An Au-for-Al substitution in aluminum nitride (charge -1, spin 1/2, about C3v symmetry, nucleus: Al with 4 N at 1.89 to 1.91 Å, 4.96 Å from the atom with the most spin) was studied in r²SCAN on HSE06 geometries (remark: the isotropic part lacks core polarization), where its a_iso(²⁷Al) equals 13.7 MHz and its ²⁷Al dipolar hyperfine coupling b (A∥ = a_iso + 2b) equals 1.61 MHz.